Q: What does r²SCAN give for TlHgScF₆ (P312)?
A: The DOS effective mass md* of the conduction band is 1.0 m0, the conduction band effective density of states Nc at 300 K is 2.6e+19 cm⁻³, the E_CB2 − E_CB1 is 2.65 eV, the valence-band hole effective mass is 2.0 m0, the hole density-of-states effective mass is 3.0 m0 and the Nv at 300 K is 1.3e+20 cm⁻³.

Task: estimate the r2SCAN shifted to the HSE06 gap result for KS₂AtO₈ (C2/m).
Answer: RI (long-wavelength limit) 1.74, high-frequency relative permittivity 3.02, index of refraction at 589 nm 1.78, birefringence Δn at long wavelengths 0.293, birefringence Δn at 589 nm 0.332 and Abbe number (νd) 25

Q: What does r²SCAN give for ScZrGe₂ (P2/c)?
A: The electric field gradient Vzz at Sc is -0.52 ×10²¹ V/m², the asymmetry parameter of the electric field gradient at Sc is 0.05, the Sc NQCC (absolute value) is 2.76 MHz, the position of the highest-frequency peak in the scandium NQR spectrum is 0.592 MHz, the electric field gradient Vzz at Zr is 0.99 ×10²¹ V/m² and the asymmetry parameter of the electric field gradient at Zr is 0.39.

Task: estimate the r2SCAN+rVV10 result for carbon (P6₃/mmc).
Answer: L* value 56, CIELAB a* 1, yellowness (b*) 1 and CIELAB chroma 1

Task: estimate the r²SCAN result for SrIr₄Zn₈ (I4/mmm).
Answer: electric field gradient Vzz at Sr 5.73 ×10²¹ V/m², asymmetry parameter of the electric field gradient at Sr 0.00, Sr NQCC (absolute value) 42.2 MHz and position of the highest-frequency peak in the strontium NQR spectrum 7.04 MHz

Task: estimate the r²SCAN result for Ta2Co3Si (P63/mmc).
Answer: imaginary dielectric function ε2 (interband only) at 3 eV 20 and imaginary dielectric function ε2 (interband only) at 5 eV 10

Task: estimate the r²SCAN result for ReGa₅ (Cmce).
Answer: first-neighbor distance r(Ga–Ga) 2.38 Å and nearest-neighbour Re–Ga distance 2.48 Å

Q: What does GW (G0W0@r2SCAN) give for Mg₃Ta₆O₁₁ (P3̄m1)?
A: The calculated smallest valence-to-conduction band separation at the same k-point is 1.82 eV, the Z(VBM) is 0.76, the QP weight at the CBM is 0.77, the calculated SOC-corrected band gap is 1.27 eV and the calculated lowest direct bandgap including spin-orbit interaction is 1.77 eV.

Task: estimate the r2SCAN+rVV10 result for SrLa₂AlN (P4/mmm).
Answer: ωp 2.13 eV, √⟨v_F²⟩ 2.92 ×10⁵ m/s, product of resistivity and mean free path 33.4 ×10⁻¹⁶ Ω m², minimum plasma frequency 2.11 eV, largest principal value of ωp 2.18 eV and ρ0λ along the best axis 32.0 ×10⁻¹⁶ Ω m²

Task: estimate the r²SCAN result for HfNbMo (Amm2).
Answer: Hf 5d partial density of states at the Fermi level per eV per Hf atom 0.87, Nb 4d partial density of states at the Fermi level per eV per Nb atom 0.77 and Mo 4d partial density of states at the Fermi level per eV per Mo atom 0.66

Q: What does r²SCAN give for Y₂MgZn₆ (P3̄m1)?
A: The mean Bader basin volume V_Bader of Y is 17.3 Å^3, the mean Bader basin volume V_Bader of Mg is 6.8 Å^3 and the mean Bader basin volume V_Bader of Zn is 21.1 Å^3.

Q: What does r²SCAN give for Mo₄Rh₅Zn (P4/mmm)?
A: The ωp is 6.40 eV, the √⟨v_F²⟩ is 6.67 ×10⁵ m/s, the product of resistivity and mean free path is 8.31 ×10⁻¹⁶ Ω m², the minimum plasma frequency is 5.02 eV, the largest principal value of ωp is 6.99 eV and the ρ0λ along the best axis is 6.96 ×10⁻¹⁶ Ω m².